Calculations on monoclinic PtHf2Ge in P2_1/m, No. 11 ((001)-plane biaxial strain: +0.5%) with PET-OMat-S (machine-learned potential) yield an average volume per atom of 19.1 Å³/atom.

With PBEsol, we obtain for rhombohedral In3AlCd2S8 in R-3m, No. 166 an average volume per atom of 21.9 Å³/atom.